{"formula": "a-In-Ga-O (cation ratio In:Ga = 2:1)", "case": "O atom (bonded to 4 In; 3.60 Å from the defect) at an O vacancy (charge 0; the missing O was bonded to 2 In and 1 Ga; nearest metals Ga at 1.5 Å, In at 1.9 Å, In at 2.4 Å, In at 3.2 Å and Ga at 3.3 Å)", "xc": "LAK on r2SCAN geometries", "remark": "such values missed their lab check; a learned potential made the glass", "electric quadrupole coupling constant C_Q of the O-17 nucleus [MHz]": 2.52}
{"formula": "a-Ga-Zn-O (cation ratio Ga:Zn = 2:1)", "case": "Ga atom (neighbours O at 1.78, 1.87, 1.87 and 1.94 Å; nearest metal Zn at 2.83 Å; 1.91 Å from the defect) at an O vacancy (charge +2; the missing O was bonded to 3 Ga; nearest metals Ga at 1.7 Å, Ga at 1.9 Å, Ga at 2.5 Å, Ga at 3.3 Å and Zn at 3.3 Å)", "xc": "r²SCAN", "remark": "not checked against measurements; a learned potential made the glass; includes a lasting rearrangement of the glass; without the cell's charged background, about 0.2 eV higher per unit of positive charge; with the core hole its sign may differ", "initial-state chemical shift of the Ga 1s binding energy from its mean in the defect-free film [eV]": 0.32, "defect-induced initial-state shift in the Ga 1s binding energy of the same atom [eV]": 0.71}